adsorbate-free Ge(100) with buckled Ge-Ge dimers in a p(2×2) arrangement, surface Ge atom (bonded to 2 Ge, and to N of the adsorbate; 0.7 Å below the adsorbate-free surface's top heavy atom) beside reacted NH (inserted into a surface Ge-Ge bond), θ = 0.78 nm⁻² | r²SCAN ΔSCF on r²SCAN+rVV10 geometries (remark: a 3p hole stands in for the 3d one; other products may be lower) | Ge 3d5/2 core-level shift excluding final-state screening, relative to the same line of the substrate: 0.55 eV